Calculated properties

With r²SCAN, we obtain for rhombohedral LaTe₂Tl in R3̄m, no. 166 a heat of formation of -1.35 eV per atom.
Calculations on monoclinic KNiO₄Ru in P2₁/m, no. 11 with r2SCAN+U yield a heat of formation of -1.41 eV per atom.
Calculations on cubic Li₇Sn in Pm3̄, no. 200 with r²SCAN yield a heat of formation of -0.17 eV per atom.
Calculations on monoclinic Al₂Cl₇Cu in Cc, no. 9 with r2SCAN+rVV10 yield a heat of formation of -1.58 eV per atom.
Calculations on rhombohedral BaI₆Pb₂ in R3̄, no. 148 with vdW-DF-cx yield a heat of formation of -0.99 eV per atom.
With r²SCAN, we obtain for zircon-type CrLuO₄ a heat of formation of -2.79 eV per atom.
Calculations on CoBe3 in Pmmn with r²SCAN yield a heat of formation of -0.21 eV per atom.
With GGA-PBE, we obtain for V2NiP in I-4 a heat of formation of -0.59 eV per atom.
Calculations on cubic Cl₆CrInRb₂ in Fm3̄m, no. 225 with r2SCAN+U+rVV10 yield a heat of formation of -1.68 eV per atom.
Experiment gives AsNa (P212121) a formation enthalpy of -96.2 kJ/mol (single crystal, 298.15 K). Calculations on orthorhombic AsNa in P2₁2₁2₁, no. 19 with r²SCAN yield a heat of formation of -0.51 eV per atom.
With r2SCAN+rVV10, we obtain for tetragonal AgCl₄Cs₂ in P4/mmm, no. 123 a heat of formation of -1.60 eV per atom.
With r²SCAN, we obtain for orthorhombic AsSSe in I2₁2₁2₁, no. 24 a heat of formation of -0.07 eV per atom.
Calculations on CuScS2 in Cm (no spin) with r²SCAN yield a heat of formation of -1.46 eV per atom.
Calculations on rhombohedral potassium silver trifluoride (KAgF₃) in R3̄c, no. 167 with r²SCAN yield a heat of formation of -2.04 eV per atom.
Calculations on SiHS in I41 with r²SCAN yield a heat of formation of -0.36 eV per atom.
In experiments on La2S3 (Pnma), the formation enthalpy is -1184.1 kJ/mol, or -2.4545 eV/atom (rhomb, 298 K). With GGA-PBE, we obtain for La2S3 in Pnma a heat of formation of -2.21 eV per atom.
With r²SCAN, we obtain for orthorhombic Ca₃InSb₃ in Pnma, no. 62 a heat of formation of -1.01 eV per atom.
With HSE06+D3, we obtain for trigonal aluminum fluoride oxide (AlOF) in P3̄, no. 147 a heat of formation of -3.38 eV per atom.
Calculations on CsNaNi2H6 in P63/mmc with r²SCAN yield a heat of formation of -0.08 eV per atom.
Calculations on tetragonal Ag₇Li₁₀Ti₂ in I4/mmm, no. 139 with r²SCAN yield a heat of formation of -0.11 eV per atom.
When FeF3 (R-3c) is measured, the formation enthalpy is -1042 kJ/mol, or -2.7 eV/atom (298 K). With r2SCAN+U, we obtain for FeF3 in R3 a heat of formation of -2.60 eV per atom.
With r²SCAN, we obtain for tetragonal Au₂NaSn₂ in I4/mmm, no. 139 a heat of formation of -0.19 eV per atom.
Calculations on orthorhombic As₂Lu₄Te₃ in Immm, no. 71 with r²SCAN yield a heat of formation of -1.57 eV per atom.
Calculations on hexagonal EuGaGe in P6₃/mmc, no. 194 with r²SCAN yield a heat of formation of -0.71 eV per atom.